| compound | space group | system | theory | remark | result |
|---|---|---|---|---|---|
| CsPZn | P6_3/mmc | - | DFT-PBEsol | doubtful: two programs disagree under PBEsol | mean lattice thermal conductivity at 300 K 3.711 W/(m K); lattice thermal conductivity across the c axis at 300 K 4.732 W/(m K); lattice thermal conductivity along the c axis at 300 K 1.670 W/(m K); mean lattice thermal conductivity at 300 K with a single isotope of each element 3.827 W/(m K) |
| CaSrZn | P4/nmm | - | PET-OMat-S (machine-learned potential) | - | elastic constant C44 8.43 GPa; Poisson's ratio (Hill average) 0.342; longitudinal speed of sound in a polycrystal 3.087 km/s; transverse speed of sound in a polycrystal 1.514 km/s; elastic Debye temperature 154.2 K |
| NaLaSSe | R3m | - | DFT-r2SCAN | - | hole mass (harmonic mean over directions) 1.403 m_e |
| AgAsIn2S2 | I-4m2 | - | SOGGA11 | - | hole mass (harmonic mean over directions) 0.268 m_e; shear modulus (Hill average) 17.68 GPa; Young's modulus (Hill average) 46.10 GPa; elastic constant C11 70.40 GPa; elastic constant C12 17.46 GPa |
| Mn5Rh | P-62m | - | OFR2 | - | formation energy 0.04 eV per atom |
| AgBiF2S | Cmcm | - | DFT-r2SCAN | - | volume 19.6 Å³ per atom |
| ZnAl4As4S | R3m | - | r2SCAN+rVV10 | - | formation energy -0.69 eV per atom |
| As2Bi6La3Sb | C2/m | -1% biaxial strain in the (010) plane | optB88-vdW | - | density of states within about 0.4 eV of the Fermi level 0.573 states/eV per atom |
| MgSb2F12 | P-1 | - | r2SCAN+D3(BJ) | doubtful: two programs disagree under rVV10 | lattice constant c 8.595 Å |
| Al2AuYZn | I4mm | - | PET-MAD-S 1.6 (machine-learned potential) | - | formation energy -0.63 eV per atom |
| Pt2Ta | Cmcm | -0.75% uniaxial strain along [100] | optB88-vdW | - | density of states within about 0.2 eV of the Fermi level 0.424 states/eV per atom; energy relative to the unstrained cell 2.163 meV/atom; uniaxial stress, positive in tension -2.918 GPa |
| La2NaRbTe4 | P2/m | - | DFT-r2SCAN | - | volume 38.7 Å³ per atom |